Computed values

[transition-state theory on optB88-vdW//r²SCAN+rVV10] amorphous SiO2 with 4.1×10¹⁴ OH/cm², HfCl4 adsorbed on a full inhibitor layer of acetic acid (bound by AcOH + OH* → C2H3O2* + H2O; 3.4 per nm²), less one molecule per cell,, 1.45 nm² supercell (remark: not checked against measurements; one patch of a glass that a learned potential made; the slab has a lower form; with estimated vibrations): Arrhenius E_des for intact molecular desorption at 250 °C = 1.24 eV, log10 of the first-order rate constant for molecular desorption in s⁻¹ at 150 °C = 2.9, log10 of the first-order rate constant for molecular desorption in s⁻¹ at 250 °C = 5.7, log10 of the first-order rate constant for molecular desorption in s⁻¹ at 350 °C = 7.6
[transition-state theory on ωB97M-V//r²SCAN+rVV10] amorphous Al2O3 with 7.2×10¹⁴ OH/cm², Mo(CO)6 adsorbed on a full inhibitor layer of methanesulfonic acid (bound by MeSO3H + OH* → CH3SO3* + H2O; 3.6 per nm²), less one molecule per cell,, 1.11 nm² supercell (remark: not checked against measurements; one patch of a glass that a learned potential made; the slab has a lower form; with estimated vibrations): Arrhenius E_des for intact molecular desorption at 250 °C = 0.72 eV, log10 of the first-order rate constant for molecular desorption in s⁻¹ at 150 °C = 7.8, log10 of the first-order rate constant for molecular desorption in s⁻¹ at 250 °C = 9.5, log10 of the first-order rate constant for molecular desorption in s⁻¹ at 350 °C = 10.6
[transition-state theory on ωB97M-V//r²SCAN+rVV10] amorphous Si3N4 with 4.3 NH2 and 4.3 NH per nm², tricarbonyl(trimethylenemethane)ruthenium adsorbed on a full inhibitor layer of benzotriazole (bound by benzotriazole + NH2* → C6H4N3* + NH3; 3.4 per nm²), 1.16 nm² cell (remark: not checked against measurements; one patch of a glass that a learned potential made; the slab has a lower form; with estimated vibrations): Arrhenius E_des for intact molecular desorption at 250 °C = 0.57 eV, log10 of the first-order rate constant for molecular desorption in s⁻¹ at 150 °C = 10.7, log10 of the first-order rate constant for molecular desorption in s⁻¹ at 250 °C = 12.1, log10 of the first-order rate constant for molecular desorption in s⁻¹ at 350 °C = 12.9
[transition-state theory on rev-vdW-DF2//r²SCAN+rVV10] bare ruthenium(0001), (1-ethyl-1,4-cyclohexadiene)(ethylbenzene)ruthenium adsorbed on a full inhibitor layer of aniline (bound by aniline → C6H6N* + ½ H2; 1.9 per nm²), less one molecule per cell,, 1.57 nm² supercell (remark: not checked against measurements; with estimated vibrations): Arrhenius E_des for intact molecular desorption at 250 °C = 2.56 eV, log10 of the first-order rate constant for molecular desorption in s⁻¹ at 150 °C = -13.3, log10 of the first-order rate constant for molecular desorption in s⁻¹ at 250 °C = -7.5, log10 of the first-order rate constant for molecular desorption in s⁻¹ at 350 °C = -3.5
[transition-state theory on optB88-vdW//r²SCAN+rVV10] bare copper(111), RuO4 adsorbed on a full inhibitor layer of pyrrole (bound by pyrrole → C4H4N* + ½ H2; 4.0 per nm²), less one molecule per cell,, 1.48 nm² supercell (remark: not checked against measurements; with estimated vibrations): Arrhenius E_des for intact molecular desorption at 250 °C = 2.75 eV, log10 of the first-order rate constant for molecular desorption in s⁻¹ at 150 °C = -15.8, log10 of the first-order rate constant for molecular desorption in s⁻¹ at 250 °C = -9.5, log10 of the first-order rate constant for molecular desorption in s⁻¹ at 350 °C = -5.2
[transition-state theory on HSE06-D3(BJ)//r²SCAN+rVV10] amorphous HfO2 with 6.7 OH per nm², chlorotrimethylsilane adsorbed, 1.19 nm² cell (remark: not checked against measurements; one patch of a glass that a learned potential made): Arrhenius E_des for intact molecular desorption at 250 °C = 0.92 eV, log10 of the first-order rate constant for molecular desorption in s⁻¹ at 150 °C = 5.3, log10 of the first-order rate constant for molecular desorption in s⁻¹ at 250 °C = 7.4, log10 of the first-order rate constant for molecular desorption in s⁻¹ at 350 °C = 8.9, log10 of the first-order rate constant for molecular desorption in s⁻¹ at 450 °C = 9.8
[transition-state theory on rev-vdW-DF2//r²SCAN+rVV10] bare W(110), MoF6 adsorbed on a full inhibitor layer of bis(dimethylamino)dimethylsilane (bound by SiMe2(NMe2)2 → SiC4H12N* + C2H6N*; 1.3 per nm²), 1.48 nm² cell (remark: not checked against measurements; with estimated vibrations): Arrhenius E_des for intact molecular desorption at 400 °C = 2.07 eV, log10 of the first-order rate constant for molecular desorption in s⁻¹ at 250 °C = -3.4, log10 of the first-order rate constant for molecular desorption in s⁻¹ at 400 °C = 1.1, log10 of the first-order rate constant for molecular desorption in s⁻¹ at 550 °C = 3.9
[transition-state theory on r²SCAN+rVV10] Cu2O(100) surface bearing 5.6 bridging OH groups per nm², representing the native oxide of copper, trichloro(cyclopentadienyl)hafnium adsorbed, 1.43 nm² supercell (remark: not checked against measurements; includes a rearrangement of the surface): Arrhenius E_des for intact molecular desorption at 250 °C = 1.39 eV, log10 of the prefactor of molecular desorption in s⁻¹ at 250 °C = 18.4, log10 of the first-order rate constant for molecular desorption in s⁻¹ at 150 °C = 1.9, log10 of the first-order rate constant for molecular desorption in s⁻¹ at 250 °C = 5.0, log10 of the first-order rate constant for molecular desorption in s⁻¹ at 350 °C = 7.2, log10 of the first-order rate constant for molecular desorption in s⁻¹ at 450 °C = 8.7
[transition-state theory on HSE06-D3(BJ)//r²SCAN+rVV10] native cobalt oxide, modelled as wurtzite CoO(0001) with 5.7 bridging OH/nm², tetrakis(dimethylamido)hafnium adsorbed on a full inhibitor layer of acetic acid (bound by AcOH + OH* → C2H3O2* + H2O; 5.7 per nm²), less one molecule per cell,, 1.40 nm² supercell (remark: not checked against measurements; with estimated vibrations): Arrhenius E_des for intact molecular desorption at 250 °C = 0.72 eV, log10 of the first-order rate constant for molecular desorption in s⁻¹ at 150 °C = 10.5, log10 of the first-order rate constant for molecular desorption in s⁻¹ at 250 °C = 12.1
[transition-state theory on rev-vdW-DF2//r²SCAN+rVV10] bare C54-TiSi2(001), HfCl4 adsorbed on a full inhibitor layer of acetic acid (bound by AcOH → C2H3O2* + H*; 3.2 per nm²), less one molecule per cell,, 1.57 nm² cell (remark: not checked against measurements; the slab has a lower form; with estimated vibrations): Arrhenius E_des for intact molecular desorption at 250 °C = 2.07 eV, log10 of the first-order rate constant for molecular desorption in s⁻¹ at 150 °C = -7.1, log10 of the first-order rate constant for molecular desorption in s⁻¹ at 250 °C = -2.3, log10 of the first-order rate constant for molecular desorption in s⁻¹ at 350 °C = 0.9
[transition-state theory on optB88-vdW//r²SCAN+rVV10] amorphous TiO2 with 4.1×10¹⁴ OH/cm², tetrakis(tert-butoxo)hafnium adsorbed, 1.46 nm² supercell (remark: not checked against measurements; crowded by its periodic images; one patch of a glass that a learned potential made): Arrhenius E_des for intact molecular desorption at 250 °C = 2.55 eV, log10 of the first-order rate constant for molecular desorption in s⁻¹ at 150 °C = -8.4, log10 of the first-order rate constant for molecular desorption in s⁻¹ at 250 °C = -2.6, log10 of the first-order rate constant for molecular desorption in s⁻¹ at 350 °C = 1.3, log10 of the first-order rate constant for molecular desorption in s⁻¹ at 450 °C = 4.1